Computed values

[r2SCAN meta-GGA] L12 Pd3Fe (Pm-3m): density of states within about 0.4 eV of the Fermi energy = 0.706 states/eV per atom, spin polarization near EF = -41.92 %, max. atomic spin moment ms = 3.534 μ_B; vs experimental value: ordered moment 2.73 μB (Cu3Au type, for Fe, 300 K, neutron diffraction and magnetization)
[SevenNet-l3i5 (machine-learned potential)] hexagonal-diamond Ge (P63/mmc), (11-20) surface, 8.1 Å film, hydrogen-capped: surface energy referenced to the bulk and molecular H₂ = 0.438 J/m2